Calculated properties

crystal	symmetry	case	method	result
WFeIr₆	P4/mmm	-	HISS	calculated band gap 0.00 eV
PbMoSe₃Te	Pm	-	rev-vdW-DF2	mean atomic volume 25.8 A^3/atom
CuAgGeS₃	Cm	under biaxial strain of -2.25% in the (001) plane	HSEsol	calculated band gap 0.71 eV
Mg₂PbCl₆	P3̄1m	ε_biax = +3% in the (0001) plane, all other strains zero	DFT-LDA	conduction-band effective mass 0.86 mₑ